Simulation summary

Calculations on Ca2CuO8Rh3 [Cm, #8] with r2SCAN (remark: may be too low, without LO-TO splitting) yield a maximum phonon frequency of 624 1/cm.
With r2SCAN, we obtain for PrPtSn [Pnma] an rms Fermi velocity of 0.44 ×10⁶ m/s, an Allen–Dynes logarithmically averaged phonon energy of 9.5 meV, a root-mean-square phonon energy ħω_2 weighted by electron–phonon coupling of 11 meV, an Eliashberg function moment 2∫ω α²F(ω) dω of 60 meV², a phonon energy at which the cumulative electron-phonon coupling λ(ω) reaches half its total of 9.2 meV and a high-energy cut-off of the phonon spectrum of 22 meV.
Calculations on MgFe2O4 [Cmcm] with r2SCAN+U yield a distance between the nearest iron and oxygen atoms of 1.94 Å and a distance between the nearest magnesium and oxygen atoms of 2.05 Å.
With r2SCAN, we obtain for ε-InSe a mh* (Fröhlich model) of 0.43 m_e and a Fröhlich effective mass for electrons of 0.12 m_e.